formula  symmetry  system  theory  remark  energy of formation [eV per atom]  lab value
Sr6SnGeO2  Pmma  Pmma order with 33% unlike pairs  DFT-PBEsol  -  -1.53  -
akimotoite (MgSiO3)  -  -  DFT (LDA)  -  -3.16  formation enthalpy = -1490 kJ/mol, or -3.0875 eV/atom (ilmenite, 298 K)
CoTe  P6_3/mmc, #194  -  DFT-PBEsol  -  -0.13  formation enthalpy = -37.6 kJ/mol (NiAs type, 298 K)
In3TeSeS  Cm, #8  -  SevenNet-0+D3(BJ) (machine-learned potential)  -  -0.45  -
Nb2Se5  I4/mmm  -  DFT-PBEsol  -  -0.24  -
Pb2CoHgO4  P4/mmm  -  DFT-PBE  doubtful: it includes the strain energy of another functional's geometry  -0.76  -
MgTiO3  Imma, #74  -  DFT (LDA)  -  -3.14  MgTiO3 (R-3): formation enthalpy = -1576.2 kJ/mol
BiSe  P2_1/c, #14  -  PBE+D3(BJ)  -  -0.20  BiSe (P-3m1): formation enthalpy = -46.1 kJ/mol (298.15 K)